Compound & Space group & System & expt. & Method & Result \\
\hline
Cu & - & +1% axial strain in the [001] direction & unstrained Cu (Fm-3m): resistivity = 1.67 μΩ cm (293 K, bulk) & DFT-PBEsol & electron-phonon resistivity at 300 K 1.7 uOhm cm \\
RhNaK$_2$H$_6$ & P-3m1 & - & - & MS1 & conduction-band effective mass 0.81 m_e \\